With DD-r²SCAN, we obtain for the Cr-B pair (Cr_{i}–B_{Si}) in silicon (Si) (spin magnetic moments of 4 and 5 μB in charge states +1 and 0, respectively) (remark: from an extrapolated curve; such barriers missed their lab check, and real ones can be far lower) a hole capture barrier Eb (classical, CCD, initial charge state q = 0) of 0.02 eV.
Calculations on Ga on Al's site near the interface of Al2O3 on Al0.25Ga0.75N(0001) (4.8 Å into the amorphous Al2O3 from interface 1, the Ga face, (0001), of Al0.25Ga0.75N against Al2O3, at a site bonded to 4 O) with r2SCAN (remark: one site in one model; the same calculation in HSE06 missed its lab check) yield an effective correlation energy U_eff at charge state -1 of -0.61 eV.
Calculations on Mg on Zr's site next to Nb on Zr's site in monoclinic ZrO2 (space group P21/c) (charge -2, spin 1/2, about C1 symmetry, nucleus: Nb with 7 O at 1.99 to 2.28 Å, part of the defect and with the most spin) with PBEsol on HSE06 geometries (remark: transition-metal guests' couplings missed their lab check; much of the isotropic part may be the PAW potential's error; the PAW potential put a test molecule's isotropic part far off; the orbital term is left out, and may be large) yield a ⁹³Nb isotropic hyperfine coupling constant of -123 MHz.
Calculations on cobalt (Co) (space group P63/mmc) (uniaxial tension along [0001] superimposed on a constant hydrostatic tensile stress of 2 GPa, other stress components relaxed, stress and strain relative to the hydrostatic state) with r2SCAN (remark: past the first instability in PBEsol) yield a true stress σ at a tensile strain of 27.5% of 35.6 GPa, a true stress σ at a tensile strain of 30% of 36.0 GPa, a true stress σ at a tensile strain of 32.5% of 35.9 GPa, a true stress σ at a tensile strain of 35% of 35.5 GPa and a true stress σ at a tensile strain of 37.5% of 34.8 GPa.